Simulation summary

crystal, space group, system, theory, remark, result
α-Si3N4, P31c, "Re on Si's site, on the 6c site with 4 N neighbours at a mean 1.74 Å", r²SCAN with HSE06 band edges, "spin-orbit coupling matters here, and is left out; less sure for a partly filled d or f shell; the host's gap may be too narrow", (2+/1+) charge transition level above the VBM 0.73 eV; (2+/1+) charge transition level below the CBM 5.40 eV; (1+/0) charge transition level above the VBM 2.61 eV; (1+/0) charge transition level below the CBM 3.52 eV; (0/1−) charge transition level above the VBM 3.71 eV; (0/1−) charge transition level below the CBM 2.42 eV
wurtzite aluminum nitride, "P6₃mc, no. 186", "Cᵢ, net charge +2 e", r2SCAN, -, net atomic charge from Bader analysis for one Al atom 3.3 Å from the center of the defect 2.40 e; net atomic charge from Bader analysis for one N atom 4.1 Å from the center of the defect -2.44 e
free-standing graphene with a six-atom hole (one ring) whose 6 rim atoms are replaced by O, -, "sheet supercell, N_atoms = 66", r²SCAN+rVV10, -, work function 4.06 eV
bare (110) face of molybdenum, -, "reaction MoCp2H2 → MoH(C5H5)2* + H* (MoCp2H2 = bis(cyclopentadienyl)dihydridomolybdenum), slab cell with a surface area of 1.12 nm²", optB88-vdW//r²SCAN+rVV10, not checked against measurements; the product isn't quite the equation's, "reaction energy with the products still adsorbed, referenced to the separated reactants -3.73 eV"
Y in place of Hf paired with a vacancy of O at the 180° domain wall on (010) in polar orthorhombic (Pca21) Hf0.5Zr0.5O2, -, "with the tetragonal pattern reversed and the polar layers in register, which is locally Pbca, cations ordered in planes that alternate along c, charge +1, defect at (0, 0, 0) and (-0.25, -0.25, 0.25) of the non-polar parent's cell, 3-fold O site, one defect per 53 Å² of wall, wall moving with oxygen crossing the cation plane", HSE06 on r²SCAN+rVV10 geometries, not checked against measurements, "DW migration barrier, defect-free, same wall area 0.849 eV"
gaseous PMe2, -, name: dimethylphosphorus, ωB97X-D3(BJ), -, central atom–ligand distance d(P–C) 1.840 angstrom; angle subtended at P by two C atoms 98 degrees
missing oxygen atom in amorphous Ga-Zn oxide with an Ga-to-Zn atomic ratio of 5:1, -, "structure 7, 174 atoms per cell", HISS, a learned potential made the glass; not checked against measurements; the highest saddle's energy is only estimated, long-range Em from the lowest-energy site in the +2 charge state 1.45 eV
amorphous In-Ga-Zn oxide (In:Ga:Zn = 1:2:1), -, "O atom (bonded to 2 Ga and 1 Zn; 3.64 Å from the defect) at interstitial H (charge -1; as H on metal; nearest metals Zn at 1.5 Å, Ga at 2.1 Å, In at 3.3 Å, Zn at 3.4 Å and Ga at 3.5 Å)", HSE06 on r²SCAN geometries, such values missed their lab check; a learned potential made the glass; usually not the lowest form at this charge; includes a lasting rearrangement of the glass, ¹⁷O NMR quadrupolar coupling parameter C_Q 6.04 MHz
the gas-phase dissociative ionization e⁻ + MeSH → CH2SH⁺ + H + 2 e⁻, -, parent molecule: methanethiol, B2GP-PLYP-D3(BJ)//ωB97X-D3(BJ), not checked against measurements, thermochemical reaction threshold ΔE(0 K) 11.46 eV
Pt (platinum), "Fm3̄m, no. 225", "freestanding (110) thin film (t = 0.42 nm), at 300 K, for charge transport in the [001] direction in a slab of 3 atomic planes", RPBE on rescaled PBEsol geometries, not checked against measurements, "Sharvin conductance per unit width 7.84 G₀/nm; specific ballistic conductance Gb/A 1.43 ×10¹⁵ S/m²; ballistic conductance per unit area normalised by its bulk value 0.697; relative conductivity σ/σ_bulk (constant-τ approximation, same τ for both) 0.575; majority-spin ballistic conductance fraction G_maj/(G_maj + G_min) 46 %"
gas-phase reaction ScCl3(py) → ScCl3 + pyridine, -, py: pyridine, a collision-limit estimate on r²SCAN-D4//PBE0-D3(BJ), not checked against measurements, "maximum possible log10 k∞ at 200 °C, k∞ in s⁻¹ -0.8; maximum possible log10 k∞ at 300 °C, k∞ in s⁻¹ 2.4; maximum possible log10 k∞ at 400 °C, k∞ in s⁻¹ 4.6"
SiF₂I* dissociation to SiF₂* + I* over the Ru/Si-terminated CsCl-type RuSi(110) slab, -, -, rev-vdW-DF2, this method missed its lab check, energy barrier for the surface reaction from the adsorbed initial state 0.23 eV
Si₀.₅Ge₀.₅(100)-(2×1) slab with every dimer atom bonded to a single Cl, -, "etch step (*Si)SiCl3 → *SiCl + SiCl2(g) (SiCl2 leaving; once the site has reacted with 2 Cl2), A = 1.22 nm² per surface cell", ωB97M-V//r²SCAN+rVV10, r2SCAN+rVV10 missed its lab check on barriers; a better way to the gas may need less; includes the strain of a crowded layer; one random arrangement of the alloy, "maximum energy climb along the path through desorption, from any state to a later one 0.90 eV"
amorphous InGaZnO4 (cooled at 3 K/ps), -, "Zn atom (neighbours O at 1.90, 1.92, 2.02 and 2.41 Å; nearest metal In at 3.01 Å; 2.5 Å from the defect) at an O vacancy (charge +2; the missing O was bonded to 2 In and 1 Zn; nearest metals In at 2.2 Å, Zn at 2.5 Å, Ga at 2.9 Å, In at 3.4 Å and Zn at 3.5 Å)", LAK on r²SCAN geometries, such values missed their lab check; a learned potential made the glass, ⁶⁷Zn quadrupolar coupling constant C_Q 40.7 MHz; EFG asymmetry parameter η 0.78
gaseous [ZnMeEt]2, -, -, PBE0-D3(BJ), -, "r_min(Zn–C), centre to ligand 1.933 angstrom; r_max(Zn–C), central atom to ligand 1.942 angstrom; intrinsic atomic orbital (IAO) charge of the central Zn atom 1.15 e; Bader partial charge on the Zn centre 0.80 e; M–M distance, where M is the central atom 3.055 angstrom"
[In(H₂O)₆]3+ in water, -, "octahedral coordination, spin singlet", B3LYP-D4/C-PCM with no outer waters, -, highest normal-mode frequency (harmonic) 3789 1/cm
the gas-phase reaction Sn(NEt2)4 + NH3 → Sn(NH2)(NEt2)3 + HNEt2, -, -, transition-state theory on ωB97M(2)//PBE0-D3(BJ), not checked against measurements; the barrier from the reactants' complex may be much higher, decadic logarithm of the rate per molecule (s⁻¹) at T = 200 °C with 100 Pa of the co-reactant -3.4; decadic logarithm of the rate per molecule (s⁻¹) at T = 300 °C with 100 Pa of the co-reactant -2.5; decadic logarithm of the rate per molecule (s⁻¹) at T = 400 °C with 100 Pa of the co-reactant -1.8
a-HfO₂ slab with 6.7 surface OH per nm², -, "reaction O-H* + HfCl4 → O-HfCl3* + HCl at a full inhibitor layer of aniline (bound by aniline + OH* → C6H6N* + H2O; 4.2 per nm²), at a gas pressure of 10 Pa, in a 1.19 nm² simulation cell", transition-state theory on HSE06-D3(BJ)//r²SCAN+rVV10, not checked against measurements; one patch of a glass that a learned potential made; with estimated vibrations, "Arrhenius parameter Ea for the rate constant from the adsorbed state at 250 °C 1.19 eV; log k (base 10, k in s⁻¹) for the surface reaction from the adsorbed state at 250 °C 1.6; log10 of the reverse rate constant in s⁻¹ at 250 °C -1.8; Arrhenius-form activation energy for release of the gaseous product from the surface at 250 °C 0.20 eV; log10 k_des (k_des in s⁻¹) for the gaseous product at 250 °C 12.3; log10 of the reactive sticking coefficient at 250 °C -10.6"
the gas-phase dissociation iPrCp⁻ → C5H4 (SMILES [C]1C=CC=C1) + iPr⁻, -, parent molecule: isopropylcyclopentadienyl radical, ωB97M-V//ωB97X-D3(BJ), not checked against measurements, 0 K dissociation energy 6.36 eV
wurtzite GaN, P63mc, Sb on Ga's site, DD-RSH-CAM, -, "d_min(Sb–N), q = +2 1.97 angstrom; displacement of Sb from the lattice site in charge state +2 0.02 angstrom; d_min(Sb–N), q = +1 2.05 angstrom; displacement of Sb from the lattice site in charge state +1 0.02 angstrom; d_min(Sb–N), q = 0 2.06 angstrom; displacement of Sb from the lattice site in charge state 0 0.06 angstrom"
gaseous CuH, -, -, ωB97M-V//PBE0-D3(BJ), -, "ground-state spin multiplicity, M = 2S + 1 1"
"H-passivated Si₀.₂₅Ge₀.₇₅(001)-2×1, except at the reaction site", -, "reaction Si2H6(g) → SiH3* + SiH3* (dissociative adsorption) at the two atoms of one dimer (bare Si and bare Si), lateral cell area of 2.51 nm²", transition-state theory on RPBE//r²SCAN+rVV10, r2SCAN+rVV10 missed its lab check on barriers; one random arrangement of the alloy, "base-10 logarithm of the per-site rate (s⁻¹, per free site) of barrier crossing from the gas at 1 Torr and 300 °C -4.8; base-10 logarithm of the per-site rate (s⁻¹, per free site) of barrier crossing from the gas at 1 Torr and 400 °C -3.8; base-10 logarithm of the per-site rate (s⁻¹, per free site) of barrier crossing from the gas at 1 Torr and 500 °C -3.0"
amorphous ternary oxide containing indium and gallium in a mole ratio of 1 to 5, -, "O atom (bonded to 1 In and 2 Ga; to 2 In and 2 Ga without the defect; 3.48 Å from the defect) at an O vacancy holding two H (charge +2; as one H on metal and a hydroxyl; the missing O was bonded to 1 In and 3 Ga; nearest metals Ga at 1.9 Å, Ga at 2.2 Å, Ga at 2.3 Å, In at 2.5 Å and Ga at 3.6 Å)", r2SCAN, "not checked against measurements; a learned potential made the glass; without the cell's charged background, about 0.2 eV higher per unit of positive charge; with the core hole its sign may differ", "initial-state oxygen 1s core-electron binding energy minus its mean value in the film without defects 0.71 eV; O 1s binding energy shift in the initial-state approximation, relative to the same atom without the defect 0.53 eV"
"otherwise clean Si(001)-2×1, with one P atom just under the site", -, "reaction SiH2Cl* → SiHCl* + H* (decomposition of an adsorbed fragment; the group's H moves to a surface Si atom that is three or more bonds from its site, and its Si atom bonds to a surface Si atom that is two bonds from its site) at the two atoms of one dimer (Si-SiH2Cl and Si-Cl), 2.36 nm² cell", rev-vdW-DF2//r²SCAN+rVV10, r2SCAN+rVV10 missed its lab check on barriers; a bare dimer is flat rather than buckled in some state; a spin crossing wasn't calculated; its electronic state is in doubt, "activation barrier 0.93 eV; reverse barrier height Eb,rev 1.12 eV"